LDA run on Ga2NiCo (P4/mmm), periodic 1/1 multilayer finished: mean atomic volume = 11.3 Å^3/atom
SevenNet-l3i5+D3(BJ) (machine-learned potential) run on NbTaLu2O8 (P-1), periodic 2/2 multilayer finished: heat of formation = -3.25 eV/atom
PET-OMAD-S+D3(BJ) (machine-learned potential) run on BaSrCa4SeTe5 (Cm), 1 + 1 superlattice finished: mean atomic volume = 31.1 Å^3/atom
sX-LDA run on Bi2Pb2S5, nanosheet finished: IP = 6.65 eV
r2SCAN run on PbGe5 (P21/m) finished: mean atomic volume = 25.6 Å^3/atom
rVV10 run on Ta2LuYS8 (P2/m), periodic 2/2 multilayer finished: mean atomic volume = 23.0 Å^3/atom
vdW-DF3-opt2 run on TaSe2, nanosheet, parallel bilayer, Se-on-Se stacking finished: DOS near EF (about ±0.2 eV) = 0.578 states/eV per atom
HSE06 run on Cu4Ge2TeSSe4 (Cm), periodic 2/2 multilayer finished: R(589 nm) = 36.20 %, RI at 589 nm = 3.553, extinction coefficient at 589 nm = 1.243, RI at 193 nm = 2.265, extinction coefficient at 193 nm = 1.482